Compound  Functional  Remark  Result
AlP (110)/CuGaS₂ (110)  r²SCAN+rVV10  -  work of separation 1.89 J/m²; shortest distance across 2.23 Å; interface dipole -0.06 eV
ErAu₂/6H-SiC (000-1)  DFT-r2SCAN  -  interface energy 1.85 J/m²
Ca₂V₂O₇ (101)/ZnSiN₂ (010)  r²SCAN+rVV10  -  work of separation 1.28 J/m²; shortest distance across 1.68 Å; interface dipole -0.61 eV
tetragonal MoO₂ (001)/Mg₂SiO₄ (010)  r²SCAN+rVV10  this method failed a lab check: work of separation  work of separation 1.95 J/m²
P6/mmm YSi2(10-11) on R3m MoS2(0001)  r²SCAN+rVV10  this method failed a lab check: work of separation  work of separation 0.46 J/m²
hexagonal C (0001) on top of WS₂ (0001)  r²SCAN+rVV10 with HSE06 band edges  this method failed a lab check: a barrier's change between two metals on one substrate  electron barrier 0.39 eV; hole barrier 1.11 eV
BaO (100)/NaLuS₂ (10-14)  r²SCAN+rVV10  -  work of separation 1.18 J/m²; shortest distance across 2.15 Å; interface dipole -3.11 eV
Ti3Cu4 on AlP(110)  r²SCAN with HSE06 band edges  this method failed its lab check  electron barrier 0.38 eV; hole barrier 1.87 eV